Formula	System	Theory	Remark	Result
a-Al2O3 with a surface OH coverage of 7.2 per nm²	inhibitor layer of ethanol (bound by EtOH + OH* → C2H5O* + H2O), slab cell with a surface area of 1.11 nm²	r2SCAN+rVV10	this method missed its lab check on layers' densities and losses; one patch of a glass that a learned potential made; the slab has a lower form	full-layer coverage, until sites run out or further molecules gain over 0.6 eV less than the first 5.4 molecules per nm²
clean ruthenium (0001) surface	inhibitor layer of CF3COOH (bound by CF3COOH → C2O2F3* + ½ H2), slab cell with a surface area of 1.57 nm²	RPBE//r2SCAN+rVV10	r2SCAN+rVV10 missed its lab check on layers' densities and losses	full-layer coverage, until sites run out or further molecules gain over 1.1 eV less than the first 5.1 molecules per nm²
methylated amorphous SiO2 (a model of SiOCH), with 2.8 Si-CH3 and 1.4 OH per nm²	inhibitor layer of trichloro(propyl)silane (bound by Si(nPr)Cl3 + H* → SiC3H7Cl2* + HCl), 1.45 nm² cell	optB88-vdW//r2SCAN+rVV10	r2SCAN+rVV10 missed its lab check on layers' densities and losses; another form might fill its gaps; one patch of a glass that a learned potential made; the slab may have a lower form; this layer may not form	full-layer coverage, until sites run out or further molecules gain over 0.6 eV less than the first 0.7 molecules per nm²
a-HfO2 with a surface OH coverage of 6.7 per nm²	inhibitor layer of 1,3-dimethylimidazol-2-ylidene (bound by IMe + H* → C5H9N2*), slab cell with a surface area of 1.19 nm²	ωB97M-V//r2SCAN+rVV10	r2SCAN+rVV10 missed its lab check on layers' densities and losses; one more molecule would fit; one patch of a glass that a learned potential made	full-layer coverage, until sites run out or further molecules gain over 0.5 eV less than the first 0.8 molecules per nm²
bare Mo(110)	inhibitor layer of pyrrole (bound by pyrrole → C4H4N* + ½ H2), 1.54 nm² cell	RPBE//r2SCAN+rVV10	r2SCAN+rVV10 missed its lab check on layers' densities and losses; the full layer is unfavourable at 200 °C and 100 Pa	full-layer coverage, until sites run out or further molecules gain over 2.0 eV less than the first 3.9 molecules per nm²
clean tungsten (110) surface	inhibitor layer of ethanethiol (bound by EtSH → C2H5S* + ½ H2), slab cell with a surface area of 1.48 nm²	optB88-vdW//r2SCAN+rVV10	r2SCAN+rVV10 missed its lab check on layers' densities and losses; the full layer's count is a toss-up	full-layer coverage, until sites run out or further molecules gain over 2.0 eV less than the first 6.1 molecules per nm²
bare TiN(100) surface	inhibitor layer of trichloro(propyl)silane (bound by Si(nPr)Cl3 → SiC3H7Cl2* + Cl*), slab cell with a surface area of 1.78 nm²	rev-vdW-DF2//r2SCAN+rVV10	r2SCAN+rVV10 missed its lab check on layers' densities and losses; its electronic state is in doubt	full-layer coverage, until sites run out or further molecules gain over 0.6 eV less than the first 1.7 molecules per nm²
clean copper (111) surface	inhibitor layer of methanesulfonic acid (bound by MeSO3H → CH3SO3* + ½ H2), slab cell with a surface area of 1.48 nm²	optB88-vdW//r2SCAN+rVV10	r2SCAN+rVV10 missed its lab check on layers' densities and losses	full-layer coverage, until sites run out or further molecules gain over 0.8 eV less than the first 5.4 molecules per nm²